Computed values

We ran r2SCAN on HSE06 geometries on the V(N)-Si(B) associate in cubic BN (charge -1, spin 1/2, about C1 symmetry, nucleus: B with 3 N at 1.54 to 1.61 Å and 1 Si at 2.02 Å, 2.7 Å from the atom with the most spin) (remark: in a test radical the isotropic part was over 25% off the all-electron value) and found that its isotropic hyperfine parameter a for ¹¹B is 56.4 MHz and its ¹¹B anisotropic hyperfine constant b (A∥ = a + 2b) is 7.75 MHz.